MnCo$_2$Sn$_3$ (space group Cmmm), +2% biaxial strain in the (100) plane, other dimensions held | DFT-r2SCAN (remark: doubtful: the cells may be in different spin or electronic states, so their differences needn't come from the stated change) | lowest optical-branch frequency at the BZ center (negative for an imaginary mode) 86.99 cm-1
Pt$_3$Se$_4$Te$_2$ (space group P3m1) | DFT (LDA) | density of electronic states g(E) within roughly 0.2 eV on either side of the Fermi level 0.345 states/eV per atom
ordered Sc$_{0.2}$In$_{0.4}$Ga$_{0.4}$N (space group R3m) | DFT-r2SCAN (remark: without LO-TO splitting) | highest Γ-point phonon frequency 702 cm-1
Mn$_2$GaB$_6$ (space group R-3m) | DFT-HSE06 | formation energy 0.1 eV per atom
ordered Sc$_{0.25}$Ga$_{0.25}$Al$_{0.5}$N (space group Pmm2), +2% biaxial strain in the (001) plane, other dimensions held | DFT-PBEsol (remark: without LO-TO splitting) | highest Γ-point phonon frequency 671 cm-1
AlS (space group Pnnm) | DD-r2SCANH | calculated band gap 3.0 eV
LaScS2 (space group R-3m) | DFT-PBEsol | average volume per atom 20 A^3/atom
ordered GaSb$_{0.75}$P$_{0.25}$ (space group P-43m), -3% uniaxial strain along [111] | DFT-PBEsol (remark: without LO-TO splitting) | highest Γ-point phonon frequency 325 cm-1